Simulation summary

A (10-10) thin film of Nb2C (diniobium carbide) (about 11 Å thick, with Ti for the outermost Nb) was studied in DFT-LDA, where its workfunction equals 3.20 eV.

Within DFT (PBEsol), the B20 manganese monosilicide (001) surface (8.9 Å film) is found to have a workfunction of 4.34 eV.

Within r2SCAN meta-GGA, the (11-20) surface of Pb5S3Se2 (R-3m) (6.3 Å film) is found to have a workfunction of 4.25 eV.

the tetragonal AuZr2 (001) surface (I4/mmm, #139) (17.1 Å film) was studied in DFT-LDA, where its workfunction equals 4.20 eV.

Within DFT (PBEsol), the (10-10) surface of HfZrN2 (R-3m) (3.7 Å film) is found to have a workfunction of 3.55 eV.

A sheet of ZrSeTe (P3m1) (1 layer) was studied in DFT (PBEsol) (remark: doubtful), where its workfunction equals 5.00 eV.

Within PW91+SOC, the B2 PtAl (110) surface (17.3 Å film) is found to have a workfunction of 4.68 eV.

the trigonal NbVN2 (11-20) surface (P3m1, #156) (7.7 Å film) was studied in DFT (PBEsol), where its workfunction equals 3.89 eV.

Within DFT (PBEsol), a sheet of HfVS4 (C2/m) (2 layers) is found to have a workfunction of 5.89 eV.

A (001) thin film of NiCu4 (about 11 Å thick ({311} on the underlying cubic axes), with Fe for the outermost Cu) was studied in WC, where its workfunction equals 4.09 eV.

the hexagonal NaMo3Se3 (0001) surface (P63/m, #176) (4.5 Å film) was studied in PW91 (remark: doubtful), where its workfunction equals 3.97 eV.

the body-centered cubic potassium (001) surface (10.4 Å film) was studied in r2SCAN+rVV10, where its workfunction equals 2.31 eV. In the lab, K (Im-3m) shows a work function of 2.2 eV (value at 0 K).

V_{P}× in a sheet of AsPTe3 (30-atom cell) was studied in DFT-LDA, where its workfunction equals 4.89 eV.

A two-dimensional structure of monoclinic ZrPtSe2Te2 (Pm, #6) (2 layers) was studied in DFT-LDA (remark: doubtful), where its workfunction equals 5.07 eV.

The (11-20) facet of rhombohedral AgCoO2 (silver cobalt oxide) (R-3m, #166) (4.3 Å film) was studied in DFT-LDA, where its workfunction equals 4.97 eV.

the tetragonal TiHfCN (110) surface (P4/mmm, #123) (6.7 Å film) was studied in DFT (PBEsol), where its workfunction equals 3.15 eV.

A two-dimensional structure of monoclinic TaSnSe4 (P2/m, #10) (3 layers) was studied in PBE+D3(BJ), where its workfunction equals 5.29 eV.

the delta′-niobium nitride (10-10) surface (10.3 Å film) was studied in rev-vdW-DF2, where its workfunction equals 3.96 eV. When NbN (phase not stated) is measured, the work function is 3.92 eV.

The (001) surface of TiSiGe (P2/c) (9.0 Å film) was studied in r2SCAN meta-GGA, where its workfunction equals 4.76 eV.

The (0001) surface of W4Mo (R-3m) (13.6 Å film) was studied in DFT (PBEsol), where its workfunction equals 4.30 eV.

Within DFT (PBEsol), a (010) thin film of Ca2PdCd (about 8 Å thick (on the ordered crystal's own axes), with Ba for the outermost Ca) is found to have a workfunction of 2.40 eV.

the orthorhombic Zr2SiGe (100) surface (Pmn21, #31) (9.6 Å film) was studied in DFT (PBEsol), where its workfunction equals 3.59 eV.

the monoclinic FeTi2S4 (001) surface (C2/m, #12) (5.1 Å film) was studied in r2SCAN meta-GGA, where its workfunction equals 5.24 eV.

Within DFT (PBE), the (001) facet of Cu (copper) (3.6 Å film) is found to have a workfunction of 4.73 eV. Experimentally, it has a work function of 4.6 eV (single crystal, (001) face).